NbMoS₂Se₂ in P-6m2 ((0001)-plane biaxial strain: -1.5%) was studied in GFN1-xTB (tight binding) (remark: doubtful: it relaxed to a cell whose proportions differ from the given one's by over 8%), where its atomic volume equals 17.1 Å³ per atom.

Sr₂TiSnO₆ in Fm-3m was studied in r2SCAN meta-GGA, where its atomic volume equals 12.7 Å³ per atom.

cubic perovskite RbMgF3 in Pm-3m was studied in DFT-LDA, where its atomic volume equals 12.6 Å³ per atom.

Within PET-OMat-S (machine-learned potential), ordered Ge₂.₅Si₀.₅N₄ in Pm is found to have an atomic volume of 12.3 Å³ per atom.